formula, theory, remark, result, lab value
Ta2B on AlGaN2(0001), r²SCAN with HSE06 band edges, this method failed its lab check, electron barrier 1.19 eV; hole barrier 2.99 eV, -
Cu on ZnSe(001), r²SCAN with HSE06 band edges, this method failed a lab check: a barrier's change between two contacts on one III–V crystal; this method failed a lab check: a barrier's change between two nitrides or other such compounds on Si or Ge, electron barrier 0.94 eV; hole barrier 1.35 eV, Cu on ZnSe: Schottky barrier for electrons 1.1 eV
Pm-3m TmAu(100) on Immm Na2PtO2(001), r²SCAN+rVV10 with HSE06 band edges, this method failed a lab check: a barrier's change between two metals on one substrate; 4f levels left out, electron barrier 1.37 eV; hole barrier 1.82 eV, -
interface between a-Si0.6Ta0.4O1.89N0.21 and GaN, r²SCAN with hybrid band edges, a learned potential made the glass; this method failed a lab check: barrier for electrons, electron barrier 2.047 eV, -